DFT results

Cs2LuScSe4 in No. 166 / PBEsol / ΔH_f: -1.64 eV atom⁻¹
Co2Fe5Pd in No. 44 / PBEsol / ΔH_f: 0.15 eV atom⁻¹
silver chromium thiophosphate in No. 13 / rev-vdW-DF2 (remark: not the ground state) / ΔH_f: -0.44 eV atom⁻¹
Pb4SnS3Se2 in No. 139 / PBEsol / ΔH_f: -0.51 eV atom⁻¹
CaScZn2Ge2 in P-3m1 / AM05 (remark: doubtful: it includes the strain energy of another functional's geometry) / ΔH_f: -0.53 eV atom⁻¹
Ba3Ag2P4 in No. 12 / WC (remark: doubtful: it includes the strain energy of another functional's geometry) / ΔH_f: -0.76 eV atom⁻¹
TiNi6Ga in P4/mmm / LDA (remark: doubtful: it includes the strain energy of another functional's geometry) / ΔH_f: -0.45 eV atom⁻¹
Pt2AgAuGa4 in No. 6 / PBEsol / ΔH_f: -0.42 eV atom⁻¹
In2AgP in No. 63 / PET-OMAD-S (machine-learned potential) (remark: doubtful: it relaxed to a cell whose proportions differ from the given one's by over 8%) / ΔH_f: 0.10 eV atom⁻¹
Ba3Mg2Cu2Bi4 in No. 164 / SevenNet-l3i5+D3(BJ) (machine-learned potential) / ΔH_f: -0.55 eV atom⁻¹
Ba2Ca2ZnCu in No. 38 / PET-OMat-S (machine-learned potential) / ΔH_f: -0.12 eV atom⁻¹
tetragonal yttrium disilicide / HSE06 (remark: doubtful: it includes the strain energy of another functional's geometry) / ΔH_f: -0.56 eV atom⁻¹
In7P5As2 in No. 119 / PET-OMAD-S (machine-learned potential) / ΔH_f: -0.20 eV atom⁻¹
AsVO4 in No. 88 / SCAN / ΔH_f: -1.82 eV atom⁻¹
Cs3Cl2Br in No. 187 / PBEsol / ΔH_f: -1.95 eV atom⁻¹
VMoPd8 in No. 83 / SevenNet-0 (machine-learned potential) / ΔH_f: -0.17 eV atom⁻¹
SnSiC2 in R3m / r2SCAN+rVV10 / ΔH_f: 0.84 eV atom⁻¹
NiPd3InSb in No. 156 / OFR2 / ΔH_f: -0.30 eV atom⁻¹
Hf2Nb2Ge3 in No. 12 / PET-MAD-S 1.6 (machine-learned potential) / ΔH_f: -0.43 eV atom⁻¹
Ni3In2 in No. 164 / LDA / ΔH_f: 0.01 eV atom⁻¹
Cu2TiS3 in No. 9 / WC (remark: doubtful: it includes the strain energy of another functional's geometry) / ΔH_f: -0.76 eV atom⁻¹
In4AlP4As in No. 160 / HSE06 / ΔH_f: -0.39 eV atom⁻¹
NiPt3 in P4/nmm / r²SCAN (remark: doubtful: it includes the strain energy of another functional's geometry) / ΔH_f: -0.02 eV atom⁻¹
LaRu2SiP in No. 107 / HSE06 (remark: doubtful: it includes the strain energy of another functional's geometry) / ΔH_f: -1.19 eV atom⁻¹